DFT results

- a shorted capacitor of polar (Pca21) Hf0.5Zr0.5O2 (001) between Ti-ended TiN(111) electrodes, 8 cation planes thick, ordered alloy, rock-salt TiN strained to fit the film, abrupt single-domain model, polarization counted from cubic fluorite, polarized from bottom to top, with one added H atom between cation planes 7 and 8 from the bottom, one per 79 Å², neutral cell, planes counted from the interface that the polarization points away from: r²SCAN+rVV10 (remark: not checked against measurements; the film became distorted at an interface) density of states at the Fermi level in cation plane 7 0.037 per eV per cation, density of states at the Fermi level in cation plane 8 0.27 per eV per cation